Computed values

Q: What does rev-vdW-DF2 give for the reaction AlH3(N(CH3)3)* → AlH3* + N(CH3)3* on Ru(0001) precovered with 13.8 Al per nm² (1.02 nm² surface supercell) (remark: this method missed its lab check on clean surfaces' barriers; the surface itself rearranges; no saddle, as the path falls straight to the products; the top lies below the separated reactants or products)?
A: The barrier along the proposed path, relative to the gas-phase reactant is -0.99 eV.

Q: What does RPBE//rev-vdW-DF2 give for scission of surface-bound RhCl(PF3)2 into surface-bound RhCl(PF3) and PF3 on Rh(111) predosed with Cl to 2.5 atoms/nm² (1.57 nm² surface supercell) (remark: no saddle, as the path falls straight to the products)?
A: The barrier along the proposed path, relative to the gas-phase reactant is -1.35 eV.